First-principles data

Cd2SeS (Cm, monoclinic) by HSEsol (remark: doubtful: it includes the strain energy of another functional's geometry) -> ΔH_mix relative to CdSe (P63mc) and CdS (P63mc) 2.833 meV per atom